Simulation summary

HSE06//r²SCAN+rVV10 run on GaN(0001), with three F for every four top Ga atoms, after adsorbing 5.7 HF per nm², 1.05 nm² cell (remark: a rebuilt layer, which a real surface needn't reach; the polar slab has an unscreened field) finished: shift of the vacuum level from the unmodified surface (against the potential deep in the slab) = -0.46 eV
r²SCAN+rVV10//rev-vdW-DF2 run on the sublimation Mg2(tBu)4(s) → Mg2(tBu)4(g), molecular crystal, space group P21/c, 4 formula units per primitive cell (remark: the same calculation in rev-vdW-DF2 missed its lab check on differences between like compounds) finished: static sublimation energy (no vibrations) = 130.6 kJ/mol, sublimation enthalpy at 298 K (estimated as the static energy minus 2RT) = 125.6 kJ/mol
HSE06 hybrid DFT run on α-Al2O3 in R-3c, No. 167, complex of a F-on-O substitution and a F-on-O substitution, charge -1, spin 1/2, about C1 symmetry, nucleus: Al with 1 F at 1.89 Å and 2 O at 1.89 to 1.93 Å, with the most spin (remark: this charge is never the stable one; the isotropic part lacks core polarization) finished: isotropic ²⁷Al hyperfine coupling a = 3.07 MHz, axial ²⁷Al hyperfine coupling b (A∥ = a + 2b) = 34.0 MHz
LAK ΔSCF on r²SCAN geometries run on amorphous 5:1:3 indium-gallium-zinc oxide, metal atom (of those within 4 Å) whose 1s level changes most at an O vacancy (charge +2) (remark: not checked against measurements; a learned potential made the glass; without the cell's charged background, about 0.2 eV higher per unit of positive charge; some sites aren't minima in HSE06; some sites include a lasting rearrangement of the glass) finished: core-level In 3d binding-energy shift (relative to its element's mean in the defect-free film, mean over 13 sites where that is In) = 0.34 eV, core-level In 3d binding-energy shift (relative to its element's mean in the defect-free film, lowest of 13 sites where that is In) = -0.08 eV, core-level In 3d binding-energy shift (relative to its element's mean in the defect-free film, highest of 13 sites where that is In) = 1.07 eV